First-principles data

Crystal  Case  Method  Remark  min. Mo-O bond distance [Å]  Mo-O bond length (max) [Å]  min. Mo-Cl bond distance [Å]  Mo-Cl bond length (max) [Å]  Distance from adsorbate Mo to the bonded surface O atom [Å]  Vertical position with respect to the top non-H surface atom prior to adsorption [Å]
aminated monoclinic HfO2(001), with 3.8 bridging NH2 and 3.8 bridging OH per nm²  Mo atom (bonded to 2 O and 2 Cl, and to O of the surface) of intact adsorbed MoO2Cl2, coverage 0.95 per nm²  r2SCAN+rVV10  the surface is metastable, as it has a lower form  1.68  1.71  2.29  2.63  1.98  1.5